ordered WSe1.5Te0.5 in #156, neutral Se-on-W antisite (next to 3 Se and 3 Te), supercell size: 24 atoms, reference: pure elements by PET-OMAD-S (machine-learned potential) (remark: doubtful: it includes the strain energy of another functional's geometry) → formation energy 3.06 eV
sodium bismuth oxide (Na3BiO4) in #13, neutral vacancy on the O sublattice (4-fold site), supercell size: 32 atoms, reference: pure elements by DFT (PBEsol) → formation energy 2.44 eV
tantalum niobium oxide (TaNbO5) in #26, neutral vacancy on the Ta sublattice, supercell size: 28 atoms, reference: pure elements by MS2 (remark: doubtful: it includes the strain energy of another functional's geometry) → formation energy 17.35 eV
ordered YTa0.5Nb0.5O4 in #3 by DFT (PBE) (remark: doubtful: it includes the strain energy of another functional's geometry) → formation energy -3.24 eV/atom
TiSSe in #156, 2D sheet, 2-layer-thick film by MS2 → computed band gap 0.00 eV
ordered Sc0.8In0.2N in #12, (100)-oriented surface, film thickness 9.2 Å by DFT (PBEsol) → work function 3.52 eV
β-MgCl2, 2D sheet, 2-layer-thick film by DFT-LDA → ionization energy 8.33 eV
MoVS4 in Pmma, sheet, 3 layers by DFT-LDA → density of states within about 0.2 eV of the Fermi level 0.510 states/eV per atom
In3Al2GaN6 in Cm by PET-OMAD-S (machine-learned potential) → bulk modulus 155 GPa
magnesium manganese rhodium oxide (MgMnRh4O8) in #216 by DFT (PBE) → volume 11.5 Å³/atom
manganese tin germanide (MnSnGe) in #129 by SevenNet-0 (machine-learned potential) (remark: not the ground state) → lowest optical phonon at the zone centre (negative if imaginary) 54.24 cm⁻¹
ordered Mg0.5Zn0.5GeO3 in #146, neutral vacancy on the Zn sublattice, supercell size: 40 atoms, reference: pure elements by SevenNet-0 (machine-learned potential) → formation energy 4.74 eV